Calculated properties

PBEsol on HSE06 geometries predicts that cadmium incorporated on the magnesium sublattice (Cd_Mg) in magnesium monoxide (charge +1, spin 1/2, about D2h symmetry, nucleus: Mg with 6 O at 2.06 to 2.15 Å, 2.15 Å from the atom with the most spin, mean of 4 alike) has a CQ(²⁵Mg) of 1.31 MHz and a net spin within the atom's Voronoi cell of -0.002 electrons.
HSE06 gives Mg on Al's site next to N on O's site in θ-Al2O3 (C2/m) (charge +1, spin 1/2, on the O site with 3 Al at a mean 1.83 Å and the Al site with 6 O at a mean 1.93 Å, about C1 symmetry, nucleus: Mg with 5 O at 1.94 to 2.08 Å, part of the defect, 2.75 Å from the atom with the most spin) a CQ(²⁵Mg) of 15.4 MHz, an electric field gradient asymmetry parameter of 0.36, a net spin within the atom's Voronoi cell of 0.009 electrons, a site-projected net spin of p character (PAW sphere) of 0.001 electrons and a d-orbital spin population in the atom's PAW sphere of 0.001 electrons.